Compound & System & Theory & Remark & Net spin moment (charge state +1) [μB] & Length of the H atom's shortest bond, to O (charge state +1) [Å] & Intrinsic atomic orbital (IAO) charge of the H atom (charge state +1) [e] \\
\hline
interstitial H near the interfaces of HfO2 over SiO2 on Si(001) & 2.8 Å deep in a-SiO2 beyond interface no. 3 (second interface of SiO2 with HfO2), attached to 1 O at charge state +1, to 1 Si at charge state -1 & HSE06 hybrid DFT & one site in one model & 0.00 & 0.976 & 0.40 \\